- hexagonal Mn3Ga: HSE06 mean density of states in a window of roughly ±0.2 eV centred on EF 0.492 states/eV per atom, degree of spin polarisation around EF -46.72 %, largest local spin magnetic moment μ_spin 4.305 μ_B; vs expt.: ordered moment = 2.4 μB (D0_19, for Mn)
- Nb2TiMo (P4/mmm), +1% uniaxial strain along [001]: CHGNet 0.3.0 (machine-learned potential) strain energy per atom 0.328 meV per atom, uniaxial tensile stress (negative in compression) 0.590 GPa
- hexagonal La2O2S (P-3m1), +1.5% biaxial strain in the (0001) plane: r2SCAN a 4.115 angstrom, cell parameter along the c axis 6.866 angstrom, ρ 5.638 g/cc, average nearest-neighbor distance ⟨dNN⟩ 2.518 angstrom, minimum first-shell distance around O 2.382 angstrom, distance from oxygen to the furthest atom in its first coordination sphere 2.457 angstrom; vs expt.: unstrained La2O2S (hexagonal, P-3m1): a = 4.04 Å, density = 5.81 g/cm³
- Sc2MnCuSi4 (Amm2): MS-B86bl magnetization M 0.23 μ_B/atom
- RaAgSF (P4/nmm): rSCAN ΔHf -2.19 eV atom⁻¹
- Al6PAs5 (R3): PBEsol ΔHf -0.45 eV atom⁻¹
- YAuPd4 (F-43m): PBEsol longitudinal wave velocity of the polycrystalline aggregate 4.591 km s⁻¹, transverse sound velocity vt of the polycrystalline aggregate 2.356 km s⁻¹, Debye temperature derived from elastic moduli 306.0 K
- K2AgCuTe2 (P-6m2): mBEEF hole conductivity effective mass (directional harmonic mean) 0.175 mₑ
- Ag2Te3 (Fdd2): optB88-vdW mean density of states in a window of roughly ±0.2 eV centred on EF 0.065 states/eV per atom
- SrCaAg4Ge2S8 (P222): HSE06 a 6.824 angstrom, unit cell dimension b 7.066 angstrom, cell parameter along the c axis 7.443 angstrom, ρ 4.446 g/cc, average nearest-neighbor distance ⟨dNN⟩ 2.390 angstrom
- Sc3CoIn2 (P4/mmm), at 15 GPa: TASK mean density of states in a window of roughly ±0.2 eV centred on EF 0.354 states/eV per atom
- HRhS2 (Pmn2_1), +1.6% biaxial strain in the (010) plane: HSE06+D3 distance from rhodium to the furthest atom in its first coordination sphere 2.408 angstrom, εzz (z normal to the (010) plane) -1.819 %
- LaCoInGaBi (P1): PBEsol ΔHf -0.36 eV atom⁻¹
- BaZn2 (Imma): HSE06 Debye temperature derived from elastic moduli 129.6 K
- Rb2Cu2STe (Amm2): MGGAC CBM effective mass 0.41 mₑ
- TiReAs2 (Pmc2_1): MS-B86bl mean density of states in a window of roughly ±0.2 eV centred on EF 0.534 states/eV per atom
- Cr5Te6Se2 (C2/m): r2SCAN mean density of states in a window of roughly ±0.4 eV centred on EF 0.301 states/eV per atom, degree of spin polarisation around EF 61.71 %, largest local spin magnetic moment μ_spin 3.225 μ_B
- Sr2Pt3LiSb4 (P-4m2): LDA (remark: doubtful: it includes the strain energy of another functional's geometry) ΔHf -0.81 eV atom⁻¹
- V2WN3 (P3): PBEsol volume 9.6 Å3/atom
- LaTi2B2 (I4/mmm): PBEsol+DMFT largest lasting magnetic moment of any d shell in the paramagnetic regime 0.187 μ_B, largest equal-time local magnetic moment of any d shell 1.578 μ_B, mass enhancement factor 1.173
- NiCoSi4 (R-3m): rSCAN mean density of states in a window of roughly ±0.4 eV centred on EF 0.181 states/eV per atom
- Cr6SnP (Pm-3): MS1 ΔHf 0.20 eV atom⁻¹
- Mn3MoO6 (R-3): TASK magnetization M 1.50 μ_B/atom
- MgCdS2 (P3m1), +1% biaxial strain in the (10-10) plane: LDA CBM effective mass 0.18 mₑ
- La3Li3Bi4 (I-43d): MACE-MPA-0 (machine-learned potential) Voigt–Reuss–Hill shear modulus 29.64 GPa, VRH Young's modulus 71.57 GPa, elastic stiffness constant C11 83.21 GPa, elastic stiffness constant C12 19.56 GPa, elastic stiffness constant C44 28.26 GPa, ν_VRH 0.207
- IrIn2BiO8 (Cmmm), -0.8% biaxial strain in the (001) plane: BEEF-vdW mean density of states in a window of roughly ±0.4 eV centred on EF 0.205 states/eV per atom, degree of spin polarisation around EF 21.38 %, largest local spin magnetic moment μ_spin 1.001 μ_B
- Sc6InBAl4N12 (Cm): r2SCAN ρ 3.750 g/cc, average nearest-neighbor distance ⟨dNN⟩ 1.924 angstrom, a 31.63 angstrom, unit cell dimension b 3.320 angstrom, cell parameter along the c axis 5.735 angstrom, ∠(a, c) of the conventional cell 99.15 deg
- Na2SiSe3 (Cmc21): PBEsol volume 27.5 Å3/atom
- Y2SnTe4 (Cm): TASK hole conductivity effective mass (directional harmonic mean) 0.792 mₑ
- MgIrRhAl (F-43m), +2% biaxial strain in the (001) plane: HSE06 computed Eg 0.00 eV
- Ag4AuIn3 (P2/m): PET-OMat-S (machine-learned potential) Voigt–Reuss–Hill shear modulus 8.94 GPa, VRH Young's modulus 25.69 GPa, ν_VRH 0.436, longitudinal wave velocity of the polycrystalline aggregate 2.796 km s⁻¹, transverse sound velocity vt of the polycrystalline aggregate 0.942 km s⁻¹, Debye temperature derived from elastic moduli 117.5 K
- Ca2MgAg4Al3 (P-4m2): r2SCAN mean density of states in a window of roughly ±0.2 eV centred on EF 0.442 states/eV per atom